Task: estimate the ab initio molecular dynamics (r2SCAN+rVV10, at a learned potential's melting point) result for Nd$_2$OsSi$_2$ (#12) (remark: with its light atoms made heavier).
Answer: mean diffusion coefficient of the melt's atoms at the calculated melting point, by ab initio dynamics 0.9 10⁻⁵ cm²/s

Q: What does ab initio molecular dynamics (r2SCAN, at a learned potential's melting point) give for LiCaGe$_2$ (#62) (remark: with its light atoms made heavier)?
A: The mean diffusion coefficient of the melt's atoms at the calculated melting point, by ab initio dynamics is 1.4 10⁻⁵ cm²/s.

Q: What does ab initio molecular dynamics (r2SCAN, at a learned potential's melting point) give for LiTm$_3$In$_4$ (#229) (temperature: melting, phases: both) (remark: with its light atoms made heavier)?
A: The mean diffusion coefficient of the melt's atoms at the calculated melting point, by ab initio dynamics is 0.8 10⁻⁵ cm²/s.